Simulation summary

Calculations on AgCuIn4 (C2/m) with r2SCAN+SOC yield a density of states within about 0.2 eV of the Fermi level of 0.355 states/eV per atom. Calculations on La3Y2AlO9 (P3m1) with DFT-HSE06 yield a density of 5.987 g/cm³, a mean distance to the nearest neighbour of 2.247 Å, a lattice constant a of 3.736 Å, a lattice constant c of 17.56 Å and a mean distance from the Al site to its 4 nearest neighbours of 2.076 Å.